Within r2SCAN, t-phase ZrO2 (P42/nmc) with 6.25% Ga (cation-site basis) and 1.56% compensating O vacancies (O-site basis) (clamped to the polar phase's (001) plane at +1% biaxial strain, in its own lowest orientation, one quasi-random Zr30Ga2O63 cell) (remark: the same calculation in r2SCAN+rVV10 missed its lab check; the tetragonal cell is distorted, and is tetragonal only on average; functionals disagree widely) is found to have a mean static permittivity (at fixed strain) of 18.4, a static permittivity normal to the film (at fixed strain, with its fourfold axis in the film's plane) of 20.5, a lowest principal static permittivity (at fixed strain) of 14.8, a middle principal static permittivity (at fixed strain) of 19.4 and a highest principal static permittivity (at fixed strain) of 21.0.
vacancy-compensated Cr-doped Hf0.5Zr0.5O2 (monoclinic, P21/c) with 18.8% Cr on cation sites and 4.69% vacancies on O sites (stress-free, one quasi-random Hf13Zr13Cr6O61 cell) was studied in r2SCAN, where its mean static permittivity (at fixed strain) equals 18.3, its lowest principal static permittivity (at fixed strain) equals 16.3, its middle principal static permittivity (at fixed strain) equals 19.1 and its highest principal static permittivity (at fixed strain) equals 19.6.
rocksalt-structured MgO ((001) film at +2% biaxial strain, space group I4/mmm, pseudocubic axes a ≤ b, single domain at 0 K and fixed strain) was studied in r2SCAN+rVV10 with PBEsol's Born charges and ε∞ (remark: not checked against measurements; r2SCAN+rVV10 misses the rise in permittivity seen in real (Be,Mg)O films), where its mean static permittivity equals 10.7, its static permittivity normal to the film equals 8.08, its static permittivity along a equals 12.0, its static permittivity along b equals 12.0 and its static permittivity along c equals 8.08.
vacancy-compensated Al-doped ZrO2 (monoclinic, P21/c) with 6.25% Al on cation sites and 1.56% vacancies on O sites (clamped to the polar phase's (001) plane at +2% biaxial strain, in its own lowest orientation, one quasi-random Zr30Al2O63 cell) was studied in PBEsol (remark: not checked against measurements), where its mean static permittivity (at fixed strain) equals 19.8, its static permittivity normal to the film (at fixed strain, with its long axis in the film's plane and its twofold axis in the film's plane) equals 22.4, its mean optical permittivity equals 5.15, its lowest principal static permittivity (at fixed strain) equals 16.9, its middle principal static permittivity (at fixed strain) equals 20.1 and its highest principal static permittivity (at fixed strain) equals 22.5.
Within PBEsol, polar orthorhombic (Pca21) Hf0.5Zr0.5O2 with Ce on 12.5% of the cation sites ((001) film at -2% biaxial strain, one quasi-random Hf14Zr14Ce4O64 cell) (remark: not checked against measurements) is found to have a mean static permittivity (at fixed strain) of 25.4, a static permittivity normal to the film (at fixed strain) of 28.1, a mean optical permittivity of 5.67, a static permittivity along the long axis a (at fixed strain) of 22.0, a static permittivity along b (at fixed strain) of 26.2 and a static permittivity along the polar axis c (at fixed strain) of 28.1.
P42/nmc Hf0.5Zr0.5O2 containing 3.12 cation% Al, 3.12 cation% Ga and compensating vacancies on 1.56% of O sites (stress-free, one quasi-random Hf15Zr15AlGaO63 cell) was studied in r2SCAN (remark: the same calculation in r2SCAN+rVV10 missed its lab check; the tetragonal cell is distorted, and is tetragonal only on average; the cell is held, and may deform if free; linear only in small fields), where its mean static permittivity (at fixed strain) equals 41.7, its lowest principal static permittivity (at fixed strain) equals 19.2, its middle principal static permittivity (at fixed strain) equals 44.9 and its highest principal static permittivity (at fixed strain) equals 61.2.
vacancy-compensated, anion-doped Pca2₁ ZrO2 with N on 3.12% of anion sites and 1.56% of O sites empty (stress-free, Zr32O61N2 cell) was studied in r2SCAN, where its mean static permittivity (at fixed strain) equals 25.7, its static permittivity along the long axis a (at fixed strain) equals 22.1, its static permittivity along b (at fixed strain) equals 27.0 and its static permittivity along the polar axis c (at fixed strain) equals 28.2.
vacancy-compensated B-doped ZrO2 (monoclinic, P21/c) with 6.25% B on cation sites and 1.56% vacancies on O sites (stress-free, one quasi-random Zr30B2O63 cell) was studied in PBEsol, where its mean static permittivity (at fixed strain) equals 19.5, its lowest principal static permittivity (at fixed strain) equals 17.0, its middle principal static permittivity (at fixed strain) equals 20.1 and its highest principal static permittivity (at fixed strain) equals 21.3.
Within PBEsol, Ruddlesden-Popper Sr5Ti4O13 ((001) film at +1% biaxial strain, space group Cmc21, the ideal Ruddlesden-Popper cell's axes a ≤ b, single domain at 0 K and fixed strain) (remark: the same calculation in r2SCAN+rVV10 missed its lab check; functionals disagree on how polar it is; the cell is polar, so this may be a frozen ferroelectric's response; its symmetry isn't settled) is found to have a mean static permittivity of 131, a static permittivity normal to the film of 44.6, a static permittivity along a of 174, a static permittivity along b of 174 and a static permittivity along c of 44.6.
Within LDA, perovskite SrTiO3 with 3 Sr replaced by La and 3 Ti by Al in a supercell of 8 formula units (one quasi-random cell, stress-free, space group P1, pseudocubic axes a ≤ b ≤ c, single domain at 0 K and fixed strain) (remark: the same calculation in r2SCAN+rVV10 missed its lab check; a very soft mode makes the permittivity uncertain along one axis; omits the quantum motion that keeps real SrTiO3 non-polar) is found to have a mean static permittivity of 69.3, a static permittivity along a of 70.7, a static permittivity along b of 97.3 and a static permittivity along c of 39.8.
tetragonal (P42/nmc) ZrO2 with Mn on 9.38% of the cation sites and compensating vacancies on 4.69% of the O sites (stress-free, one quasi-random Zr29Mn3O61 cell) was studied in LDA (remark: the same calculation in r2SCAN+rVV10 missed its lab check; an electronic state is unsure), where its mean static permittivity (at fixed strain) equals 40.5, its lowest principal static permittivity (at fixed strain) equals 23.8, its middle principal static permittivity (at fixed strain) equals 43.0 and its highest principal static permittivity (at fixed strain) equals 54.7.
O-deficient orthorhombic Pca2_1 HfO2 with uncompensated vacancies on 1.56% of the O sites ((001) film at -2% biaxial strain, Hf32O63 cell) was studied in r2SCAN+rVV10 (remark: not checked against measurements), where its mean static permittivity (at fixed strain) equals 19.7, its static permittivity normal to the film (at fixed strain) equals 20.7, its mean optical permittivity equals 4.90, its static permittivity along the long axis a (at fixed strain) equals 17.6, its static permittivity along b (at fixed strain) equals 20.8 and its static permittivity along the polar axis c (at fixed strain) equals 20.7.
Ce-doped tetragonal ZrO2 (P42/nmc) with 12.5% of the cation sites substituted (stress-free, one quasi-random Zr28Ce4O64 cell) was studied in r2SCAN+rVV10 (remark: this method missed its lab check), where its mean static permittivity (at fixed strain) equals 46.2, its lowest principal static permittivity (at fixed strain) equals 20.8, its middle principal static permittivity (at fixed strain) equals 57.0 and its highest principal static permittivity (at fixed strain) equals 60.7.
t-phase Hf0.5Zr0.5O2 (P42/nmc) with 3.12% Mg (cation-site basis) and 1.56% compensating O vacancies (O-site basis) (clamped to the polar phase's (001) plane at 0% biaxial strain, in its own lowest orientation, one quasi-random Zr16Hf15MgO63 cell) was studied in r2SCAN (remark: the same calculation in r2SCAN+rVV10 missed its lab check; the cell is held, and may deform if free; linear only in small fields), where its mean static permittivity (at fixed strain) equals 82.1, its static permittivity normal to the film (at fixed strain, with its fourfold axis in the film's plane) equals 140.5, its lowest principal static permittivity (at fixed strain) equals 18.8, its middle principal static permittivity (at fixed strain) equals 85.1 and its highest principal static permittivity (at fixed strain) equals 142.5.
Within r2SCAN+rVV10, polar Pca2₁ Hf0.5Zr0.5O2 containing La on 6.25% of cation sites together with compensating O-site vacancies on 1.56% of O sites ((001) film at -1% biaxial strain, one quasi-random Hf15Zr15La2O63 cell) (remark: not checked against measurements) is found to have a mean static permittivity (at fixed strain) of 23.2, a static permittivity normal to the film (at fixed strain) of 25.6, a mean optical permittivity of 4.87, a static permittivity along the long axis a (at fixed strain) of 20.3, a static permittivity along b (at fixed strain) of 23.6 and a static permittivity along the polar axis c (at fixed strain) of 25.6.
Within r2SCAN, t-phase ZrO2 (P42/nmc) with 9.38% Ba (cation-site basis) and 4.69% compensating O vacancies (O-site basis) (stress-free, one quasi-random Zr29Ba3O61 cell) (remark: the same calculation in r2SCAN+rVV10 missed its lab check; the tetragonal cell is distorted, and is tetragonal only on average) is found to have a mean static permittivity (at fixed strain) of 31.8, a lowest principal static permittivity (at fixed strain) of 26.8, a middle principal static permittivity (at fixed strain) of 32.0 and a highest principal static permittivity (at fixed strain) of 36.6.
Within LDA, CaTiO3 with the perovskite structure ((001) film at -1% biaxial strain, space group P21/m, pseudocubic axes a ≤ b, single domain at 0 K and fixed strain) (remark: the same calculation in r2SCAN+rVV10 missed its lab check; a very soft mode makes the permittivity uncertain normal to the film; functionals disagree over twofold along one direction; functionals disagree on whether it's polar; r2SCAN+rVV10 overestimates undoped CaTiO3's permittivity) is found to have a mean static permittivity of 269, a static permittivity normal to the film of 610, a static permittivity along a of 95.6, a static permittivity along b of 102 and a static permittivity along c of 610.
Within LDA, P21/c ZrO2 co-doped with 6.25% Al and 6.25% Gd on the cation sublattice, charge-compensated by vacancies on 3.12% of O sites (stress-free, one quasi-random Zr28Al2Gd2O62 cell) is found to have a mean static permittivity (at fixed strain) of 19.2, a lowest principal static permittivity (at fixed strain) of 16.7, a middle principal static permittivity (at fixed strain) of 19.9 and a highest principal static permittivity (at fixed strain) of 20.9.
Within LDA, vacancy-compensated Y-doped HfO2 (monoclinic, P21/c) with 6.25% Y on cation sites and 1.56% vacancies on O sites (clamped to the polar phase's (001) plane at +3% biaxial strain, in its own lowest orientation, one quasi-random Hf30Y2O63 cell) (remark: not checked against measurements) is found to have a mean static permittivity (at fixed strain) of 17.6, a static permittivity normal to the film (at fixed strain, with its long axis in the film's plane and its twofold axis in the film's plane) of 19.4, a mean optical permittivity of 4.89, a lowest principal static permittivity (at fixed strain) of 15.1, a middle principal static permittivity (at fixed strain) of 18.2 and a highest principal static permittivity (at fixed strain) of 19.5.
Within r2SCAN+rVV10, polar Pca2₁ HfO2 containing Al on 6.25% of cation sites together with compensating O-site vacancies on 1.56% of O sites ((001) film at +1% biaxial strain, one quasi-random Hf30Al2O63 cell) (remark: not checked against measurements) is found to have a mean static permittivity (at fixed strain) of 23.2, a static permittivity normal to the film (at fixed strain) of 25.4, a mean optical permittivity of 4.62, a static permittivity along the long axis a (at fixed strain) of 19.2, a static permittivity along b (at fixed strain) of 25.1 and a static permittivity along the polar axis c (at fixed strain) of 25.4.
Within PBEsol, FE-phase ZrO2 (Pca21) with [Y] = 6.25% of cation sites, compensating [V_O] = 1.56% of O sites and the dopants filling consecutive cation c-planes one by one (stress-free, Zr30Y2O63 cell) is found to have a mean static permittivity (at fixed strain) of 29.7, a mean optical permittivity of 5.42, a static permittivity along the long axis a (at fixed strain) of 23.0, a static permittivity along b (at fixed strain) of 30.8 and a static permittivity along the polar axis c (at fixed strain) of 35.4.
rutile-type TiO2 with 1 substitutional Ca on the Ti sublattice and 1 vacancy on the O sublattice per 8-formula-unit cell (lowest arrangement found, stress-free, space group Cm, the ideal rutile cell's axes a ≤ b, single domain at 0 K and fixed strain) was studied in r2SCAN+rVV10 with PBEsol's Born charges and ε∞ (remark: this method missed its lab check; undoped rutile TiO2 comes out much too soft), where its mean static permittivity equals 32.3, its static permittivity along a equals 32.0, its static permittivity along b equals 32.0 and its static permittivity along c equals 33.1.
Ti-doped monoclinic ZrO2 (P21/c) with 6.25% of cation sites substituted (clamped to the polar phase's (111) plane at +3% biaxial strain, in its own lowest orientation, one quasi-random Zr30Ti2O64 cell) was studied in LDA (remark: not checked against measurements), where its mean static permittivity (at fixed strain) equals 22.4, its static permittivity normal to the film (at fixed strain, with its long axis at about 55° to the film's normal, its twofold axis at about 55° to the film's normal and the normal within its obtuse angle) equals 22.6, its mean optical permittivity equals 5.58, its lowest principal static permittivity (at fixed strain) equals 17.8, its middle principal static permittivity (at fixed strain) equals 23.8 and its highest principal static permittivity (at fixed strain) equals 25.7.
Within r2SCAN+rVV10, polar orthorhombic (Pca21) HfO2 with N on 3.12% of the anion sites and compensating vacancies on 1.56% of the O sites ((111) film at -2% biaxial strain, Hf32O61N2 cell) (remark: not checked against measurements) is found to have a mean static permittivity (at fixed strain) of 20.0, a static permittivity normal to the film (at fixed strain) of 21.3, a mean optical permittivity of 4.82, a static permittivity along the long axis a (at fixed strain) of 18.0, a static permittivity along b (at fixed strain) of 20.8 and a static permittivity along the polar axis c (at fixed strain) of 21.2.